First-principles data

| Formula | Space group | Case | Functional | Remark | Result |
|---|---|---|---|---|---|
| gas-phase abstraction TaH3Cp2 + NH2 → TaH2Cp2 + NH3 | - | - | ωB97X-D3(BJ) | - | reaction entropy at 298 K and 1 bar 5.5 J/(mol K); zero-point contribution to the reaction enthalpy 14.1 kJ/mol |
| H/Si(110) (H-capped everywhere but the reacting site) | - | band of the Si-H stretch of SiH bonded to three Si (2 modes per cell) beside the reacting site before the step SiHCl3(g) → SiHCl2* + Cl* (at two bonded surface atoms (bare Ge and bare Ge)), cell area 1.3 nm² | PBEsol | - | mean length of the stretching bonds 1.508 Å |
| interstitial O near the Ge(001)/GeO2 interface | - | in amorphous GeO2, 5.2 Å away from interface 1, relaxed coordination 1 × Ge + 1 × O in charge state 0 and 2 × Ge in charge state -2 | HSE06 | one site in one model; shallow levels aren't counted; the defect moves or rebonds away from this site; its depth differs with its charge | stable charge with the Fermi level at the VBM of Ge 0.00 e; stable charge with the Fermi level at the CBM of Ge -2 e |
| rutile GeO2 | P42/mnm | interstitial Cu, with the pure elements as reservoirs | r2SCAN with HSE06 band edges | a lower state may be missing; not checked against measurements | formation energy with Fermi level in mid gap 2.91 eV; most stable charge with Fermi level in mid gap 2 e |
| SiC | P63mc | Cr on Si's site at the Si core of the basal 30° Shockley partial, 4H polytype, Burgers vector 1/3⟨1-100⟩, line along ⟨11-20⟩, glide plane (0001), core structure: glide set, with its core atoms paired along the line, one defect per 12.3 Å of line | HSE06 on r2SCAN geometries | not checked against measurements | transition level above the bulk valence band (-1/-2, in the bulk) 3.04 eV |
| the reaction SiH4* → SiH3* + H* on Si-terminated tetragonal WSi2(112) precovered with 7.2 Si per nm² | - | 1.24 nm² cell | harmonic transition-state theory on r2SCAN+rVV10//rev-vdW-DF2 | the same calculation in rev-vdW-DF2 missed its lab check on clean surfaces' barriers | log10 of the forward rate constant in s⁻¹ (200 °C) 4.3; log10 of the forward rate constant in s⁻¹ (300 °C) 5.4; log10 of the forward rate constant in s⁻¹ (400 °C) 6.2; log10 of the reaction probability per collision from the gas (300 °C) -6.3 |
| AsGa | - | As on the Ga site neighboring O on the As site, charge 0, spin 1/2, about C3v symmetry, nucleus: O with 3 Ga at 1.98 Å, part of the defect, 3.11 Å from the atom with the most spin | HSE06 | this charge is never the stable one; the cell is far too small for this state | principal ¹⁷O hyperfine value (smallest in size) -175 MHz; principal ¹⁷O hyperfine value (middle in size) -175 MHz; principal ¹⁷O hyperfine value (largest in size) -180 MHz; core-polarization part of the isotropic ¹⁷O hyperfine coupling -4.90 MHz |
| dissociation of MoCl5* into MoCl4* and Cl* on the Si-terminated Mo3Si(110) surface precovered with 8.9 Si atoms/nm² | - | surface cell area 1.35 nm² | optB88-vdW//rev-vdW-DF2 | the same calculation in rev-vdW-DF2 missed its lab check on clean surfaces' barriers; it may split as it lands; further bonds break past the saddle | activation barrier from the adsorbed reactant 0.37 eV |
| amorphous Ga-Zn-O with Ga:Zn = 2:1 | - | O atom (bonded to 2 Ga and 1 Zn; 3.44 Å from the defect) at an O vacancy (charge +2; the missing O was bonded to 2 Ga and 1 Zn; nearest metals Zn at 2.4 Å, Ga at 2.5 Å, Ga at 2.8 Å, Ga at 2.9 Å and Zn at 3.3 Å) | r2SCAN | not checked against measurements; a learned potential made the glass; without the cell's charged background, about 0.2 eV higher per unit of positive charge; with the core hole its sign may differ | initial-state O 1s binding-energy shift (relative to its element's mean in the defect-free film) -0.39 eV; initial-state O 1s binding-energy shift (relative to the same atom without the defect) -0.06 eV |
| NiSi(010) (clean surface, Pnma indexing, b = shortest axis) | - | surface Ni atom (bonded to H and 5 Si, and to Si of the adsorbate; 0.1 Å above the adsorbate-free surface's top heavy atom) beside intact adsorbed SiH2(NHtBu)2, θ = 0.44 nm⁻² | r2SCAN+rVV10 | the thin slab distorts; the surface is metastable, as it has a lower form | bond length Ni-H 1.56 Å; shortest bond length Ni-Si 2.34 Å; longest bond length Ni-Si 2.56 Å; bond length Ni-Si (to the adsorbate) 2.24 Å |
| Ga2Te3 monolayer (α-In2Se3 prototype) | - | polar start, lower cation fourfold and upper cation sixfold coordinated, relaxed | HSE06 on r2SCAN+rVV10 geometries | not checked against measurements; the polar form is unstable; another form is lower than the polar one | calculated band gap 0.74 eV |
| reaction MoH2Cp2* → MoHCp2* + H* on Si-terminated tetragonal MoSi2(112) precovered with 3.0 (Cp) per nm² | - | surface cell area 1.65 nm² | rev-vdW-DF2 | the search may have missed a lower arrangement of the layer | Mo-H distance in the transition state (breaking bond) 2.52 Å; magnitude of the transition state's imaginary frequency (rigid slab) 808 cm-1; net Bader charge on the adsorbate in the transition state -0.12 e; zero-point correction to the forward barrier -0.05 eV |
| amorphous 2:1:2 indium-gallium-zinc oxide | - | O atom (bonded to 1 In, 1 Ga and 1 Zn at 1.83 to 2.11 Å), non-defective cell, melt-quench realization 6 | r2SCAN with semicore states | such values missed their lab check; a learned potential made the glass | quadrupole coupling C_Q of ¹⁷O 4.52 MHz |
| the transition state in the aqueous cleavage of the Nb-N bond of NbO(OH)2-NHNbO(OH)2 (a cluster model of the oxidised surface of a nitride of Nb) by OH⁻ | - | 3 further explicit waters, etchant at 1 mol/L, hydrolysis; at this point: Nb-N breaks | ωB97M-V/SMD//B3LYP-D4 | - | Nb-N Wiberg bond order (bond to the leaving group) 0.07 |
| β-Si3N4(0001) with NH2 and NH coverages of 6.0 and 6.0 nm⁻² | - | band of the C-H stretch of CH bonded to two C (5 modes per cell) at the reacting site after the step N-H* + SiPh(OMe)3 → N-SiPh(OMe)2* + MeOH, cell area 1.5 nm² | rev-vdW-DF2 | the product may have lower forms | mean length of the stretching bonds 1.095 Å |
| rutile O2Sn | - | Ni on the Sn site, minimum-energy configuration at every charge state | DD-r2SCAN | the spin is unsure; not checked against measurements | transition level above valence band (0/-1) 1.54 eV; pressure coefficient of the transition level's height above the valence band (0/-1) 38 meV/GPa; pressure coefficient of the transition level's depth below the conduction band (0/-1) 16 meV/GPa |